Calculated properties

Formula	Space group	Theory	Result
In2Si2O7	C2/m	DFT (r2SCAN)	hole mass (at 2° from a) 2.5 m_e; hole mass (at 2° from the normal to the ab plane) 13 m_e; hole mass (along b) 20 m_e
Co2Al5	P63/mmc	DFT (r2SCAN)	electrons per atom (filled shells, Co 3d) 8.1; band centre from the Fermi level (filled shells, Co 3d) -1.92 eV; electrons per atom (filled shells, Al 3p) 2.2; band centre from the Fermi level (filled shells, Al 3p) -4.32 eV
Na2MnSi2O6	Pnnm	r2SCAN+U shifted to the HSE06 gap	onset of direct absorption at 1 per μm 5.07 eV; theoretical onset above band gap 1.41 eV; onset of direct absorption at 10 per μm 6.93 eV; direct absorption at 589 nm 0.00 per μm; efficiency of an ideal solar cell 0.5 μm thick by direct absorption 0.0 %
Ag5Sb3	Cmmm, No. 65	DFT (r2SCAN)	nearest neighbours (Ag–Sb) 2.96 Å
ordered In0.2Ga0.8I	Immm, No. 71	r2SCAN+rVV10	volume 35.5 Å³ per atom
Sr2Fe3Sb(PO4)6	R3, No. 146	r2SCAN+U	shear modulus 47.7 GPa; Young's modulus 112 GPa; Poisson ratio 0.18; density 3.75 g/cm³; hydrostatic bulk modulus 48.6 GPa; universal anisotropy index 0.93
K2NaPaO4	P2/m, No. 10	hybrid DFT (HSE06)	theoretical least direct gap 5.12 eV; theoretical band gap with spin-orbit coupling 4.91 eV; theoretical least direct gap with spin-orbit coupling 4.97 eV
Cu4AgAu	F-43m	DFT (r2SCAN)	elastic constant (C11) 191 GPa; elastic constant (C12) 120 GPa; elastic constant (C44) 52.3 GPa
TmPaS4	P2/m, No. 10	r2SCAN+rVV10	electron mass (along b) 3.1 m_e; electron mass (at 14° from the normal to the bc plane) 5.3 m_e; electron mass (at 14° from c) 15 m_e
Ag14AlSi	Amm2, No. 38	DFT (r2SCAN)	nearest neighbours (Ag–Al) 2.81 Å; nearest neighbours (Ag–Si) 2.81 Å; nearest neighbours (Ag–Ag) 2.85 Å
CaCoPdSi2	I-4m2, No. 119	DFT (r2SCAN)	shear modulus 67.0 GPa; Young's modulus 167 GPa; Poisson ratio 0.25; density 5.34 g/cm³; hydrostatic bulk modulus 110 GPa; universal anisotropy index 0.07
Cu2MgGaS4	I-42m, No. 121	DFT (r2SCAN)	field gradient Vzz (Cu) 1.88 ×10²¹ V/m²; field gradient's asymmetry (Cu) 0.00; quadrupole coupling size (Cu) 9.98 MHz; highest NQR line (Cu) 4.99 MHz; field gradient Vzz (Mg) 0.36 ×10²¹ V/m²; field gradient's asymmetry (Mg) 0.00
Pd3Te2Se6	R-3	DFT (r2SCAN)	colour CIELAB (L*) 72; colour CIELAB (a*) 1; colour CIELAB (b*) 4; colour CIELAB (C*) 4
ZnIrSbO6	P4_2nm, No. 102	DFT (r2SCAN)	shear modulus 95.3 GPa; Young's modulus 248 GPa; Poisson ratio 0.30; density 7.94 g/cm³; hydrostatic bulk modulus 208 GPa; universal anisotropy index 1.5
Tl2InCl3	Cmcm, No. 63	r2SCAN+rVV10	volume 30.4 Å³ per atom
K2MnVBr6	P2_1/c, No. 14	r2SCAN+U+rVV10	Curie temperature 24 K; mean field temperature 33 K; Curie Weiss temperature 29 K; magnon bandwidth 9.0 meV; spin wave stiffness 19 meV Å²; exchange stiffness 0.22 pJ/m
Zr4PdCu3	Cm, No. 8	DFT (r2SCAN)	states at the Fermi level 0.71 per eV per atom
Cu2ZrSeS2	C2/m, No. 12	DFT (r2SCAN)	energy above hull 6 meV/atom; cohesive energy 4.63 eV/atom; density 5.18 g/cm³
LaIrSn2	Cmcm, No. 63	DFT (r2SCAN)	states at the Fermi level 0.32 per eV per atom
NiRh3B2	C2/m	DFT (r2SCAN)	absorption of a small sphere in water (400 to 700 nm) 19 μm²/μm³; absorption of a small sphere in water (700 to 1350 nm) 4.2 μm²/μm³
TaPt5Cu2	I4/mmm	DFT (r2SCAN)	bulk modulus 240 GPa
Ca3SeS2	Immm	r2SCAN shifted to the HSE06 gap	onset of direct absorption at 1 per μm 4.04 eV; theoretical onset above band gap 0.86 eV; onset of direct absorption at 10 per μm 4.21 eV; direct absorption at 589 nm 0.00 per μm; efficiency of an ideal solar cell 0.5 μm thick by direct absorption 0.2 %
RbPb2YF8	Pmmm, No. 47	hybrid DFT (HSE06)	theoretical band gap 5.69 eV
NbPdGa	P6_3/mmc, No. 194	DFT (r2SCAN)	width of hyperbolic range 0.00 eV; mean interband ε2 from 800 to 2500 nm 33
Li3PO4	Pnma	DFT (r2SCAN)	field gradient Vzz (P) 0.157 ×10²¹ V/m²; field gradient's asymmetry (P) 0.89
Mg4Pt2InAl	P-6m2, No. 187	DFT (r2SCAN)	mean Bader charge (Mg) 1.53 e; mean Bader charge (Pt) -3.72 e; mean Bader charge (In) 0.01 e; mean Bader charge (Al) 1.29 e
RuPd4Pt15	P4/mmm	DFT (r2SCAN)	states at Fermi level with spin-orbit coupling 1.55 per eV per atom
Nb2Mn3Co	R-3m, No. 166	DFT (r2SCAN)	nearest neighbours (Mn–Co) 2.44 Å; nearest neighbours (Nb–Mn) 2.86 Å
CuAlGeTe4	I-4, No. 82	r2SCAN+SOC	r2SCAN gap with the coupling 0.16 eV
NaAgSbBr6	P312, No. 149	r2SCAN+rVV10	electrons per atom (filled shells, Ag 4d) 9.9; band centre from the Fermi level (filled shells, Ag 4d) -2.13 eV; electrons per atom (filled shells, Sb 5s) 1.7; band centre from the Fermi level (filled shells, Sb 5s) -8.89 eV; electrons per atom (filled shells, Sb 5p) 2.2; electrons per atom (filled shells, Br 4p) 5.4
Cs3Sb2I6Cl3	P-3m1, No. 164	r2SCAN+rVV10	mean Bader basin volume (Cs) 41.2 Å³; mean Bader basin volume (Sb) 21.6 Å³; mean Bader basin volume (I) 49.0 Å³; mean Bader basin volume (Cl) 34.8 Å³
RbNaMgP2O7	Pna2_1, No. 33	DFT (r2SCAN)	theoretical least direct gap 5.07 eV